compound  system  method  remark  result
an isolated pair of neutral V and Ge atoms  lowest electronic state found, head-on collision, by centre-of-mass energy  scalar-relativistic CCSD(T)  not checked against measurements  distance of closest approach r$_0$ at E = 1 eV 1.799 Å; distance of closest approach r$_0$ at E = 3 eV 1.687 Å; distance of closest approach r$_0$ at E = 10 eV 1.494 Å; distance of closest approach r$_0$ at E = 100 eV 1.004 Å; distance of closest approach r$_0$ at E = 300 eV 0.760 Å; distance of closest approach r$_0$ at E = 1000 eV 0.532 Å
two-atom system of uncharged Si and P in free space  collision: head-on, energy: CM frame, electronic state: lowest found  scalar-relativistic MP2  not checked against measurements  distance of closest approach r$_0$ at E = 1000 eV 0.4056 Å; distance of closest approach r$_0$ at E = 3000 eV 0.2448 Å
two-atom system of uncharged Zr and Re in free space  collision: head-on, energy: CM frame, electronic state: lowest found  scalar-relativistic Hartree-Fock  not checked against measurements; lacks spin-orbit coupling, which matters here  distance of closest approach r$_0$ at E = 3 eV 1.930 Å; distance of closest approach r$_0$ at E = 10 eV 1.641 Å; distance of closest approach r$_0$ at E = 30 eV 1.410 Å; distance of closest approach r$_0$ at E = 100 eV 1.166 Å
an isolated pair of neutral Cd and Sb atoms  lowest electronic state found, head-on collision, by centre-of-mass energy  scalar-relativistic LDA  not checked against measurements  distance of closest approach r$_0$ at E = 1 eV 2.135 Å; distance of closest approach r$_0$ at E = 3 eV 1.983 Å; distance of closest approach r$_0$ at E = 10 eV 1.750 Å; distance of closest approach r$_0$ at E = 30 eV 1.504 Å; distance of closest approach r$_0$ at E = 100 eV 1.230 Å; distance of closest approach r$_0$ at E = 300 eV 0.983 Å
two-atom system of uncharged Ti and Ge in free space  collision: head-on, energy: CM frame, electronic state: lowest found  scalar-relativistic MP2  not checked against measurements  distance of closest approach r$_0$ at E = 3000 eV 0.3691 Å
two-atom system of uncharged Cl and Ir in free space  collision: head-on, energy: CM frame, electronic state: lowest found  scalar-relativistic Hartree-Fock  not checked against measurements  distance of closest approach r$_0$ at E = 300 eV 0.836 Å; distance of closest approach r$_0$ at E = 1000 eV 0.599 Å; distance of closest approach r$_0$ at E = 3000 eV 0.4232 Å
two-atom system of uncharged Br and Ag in free space  collision: head-on, energy: CM frame, electronic state: lowest found  scalar-relativistic ωB97M-V  not checked against measurements  distance of closest approach r$_0$ at E = 1000 eV 0.655 Å; distance of closest approach r$_0$ at E = 3000 eV 0.467 Å
two-atom system of uncharged K and V in free space  collision: head-on, energy: CM frame, electronic state: lowest found  scalar-relativistic MP2  not checked against measurements; less sure, as one determinant describes the pair poorly  distance of closest approach r$_0$ at E = 1 eV 2.200 Å; distance of closest approach r$_0$ at E = 3 eV 1.868 Å
an isolated pair of neutral Al atoms  lowest electronic state found, head-on collision, by centre-of-mass energy  scalar-relativistic LDA  not checked against measurements  distance of closest approach r$_0$ at E = 1000 eV 0.3659 Å; distance of closest approach r$_0$ at E = 3000 eV 0.2253 Å
two-atom system of uncharged Nb and Hf in free space  collision: head-on, energy: CM frame, electronic state: lowest found  scalar-relativistic CCSD(T)  not checked against measurements; lacks spin-orbit coupling, which matters here; less sure, as one determinant describes the pair poorly  distance of closest approach r$_0$ at E = 1 eV 1.761 Å; distance of closest approach r$_0$ at E = 3 eV 1.700 Å
two-atom system of uncharged Nb and Xe in free space  collision: head-on, energy: CM frame, electronic state: lowest found  scalar-relativistic PBE0  not checked against measurements  distance of closest approach r$_0$ at E = 1 eV 2.386 Å; distance of closest approach r$_0$ at E = 3 eV 2.168 Å; distance of closest approach r$_0$ at E = 10 eV 1.883 Å; distance of closest approach r$_0$ at E = 30 eV 1.595 Å; distance of closest approach r$_0$ at E = 100 eV 1.270 Å; distance of closest approach r$_0$ at E = 300 eV 0.978 Å
an isolated pair of neutral Hf and W atoms  lowest electronic state found, head-on collision, by centre-of-mass energy  scalar-relativistic Hartree-Fock  not checked against measurements  distance of closest approach r$_0$ at E = 300 eV 0.973 Å; distance of closest approach r$_0$ at E = 1000 eV 0.751 Å; distance of closest approach r$_0$ at E = 3000 eV 0.573 Å
an isolated pair of neutral Kr atoms  lowest electronic state found, head-on collision, by centre-of-mass energy  scalar-relativistic Hartree-Fock  the same calculation in r2SCAN missed its lab check on noble gases' repulsion below 80 eV  distance of closest approach r$_0$ at E = 1000 eV 0.625 Å; distance of closest approach r$_0$ at E = 3000 eV 0.4394 Å
two-atom system of uncharged Ar and Bi in free space  collision: head-on, energy: CM frame, electronic state: lowest found  scalar-relativistic MP2  not checked against measurements; lacks spin-orbit coupling, which matters here  distance of closest approach r$_0$ at E = 1 eV 2.685 Å; distance of closest approach r$_0$ at E = 3 eV 2.266 Å; distance of closest approach r$_0$ at E = 10 eV 1.828 Å; distance of closest approach r$_0$ at E = 30 eV 1.510 Å; distance of closest approach r$_0$ at E = 100 eV 1.176 Å
two-atom system of uncharged P and K in free space  collision: head-on, energy: CM frame, electronic state: lowest found  scalar-relativistic PBE0  not checked against measurements  distance of closest approach r$_0$ at E = 1 eV 2.100 Å; distance of closest approach r$_0$ at E = 3 eV 1.844 Å; distance of closest approach r$_0$ at E = 10 eV 1.502 Å; distance of closest approach r$_0$ at E = 30 eV 1.232 Å; distance of closest approach r$_0$ at E = 100 eV 0.957 Å; distance of closest approach r$_0$ at E = 300 eV 0.678 Å
two-atom system of uncharged Ge and Rh in free space  collision: head-on, energy: CM frame, electronic state: lowest found  scalar-relativistic LDA  not checked against measurements  distance of closest approach r$_0$ at E = 1000 eV 0.622 Å; distance of closest approach r$_0$ at E = 3000 eV 0.4506 Å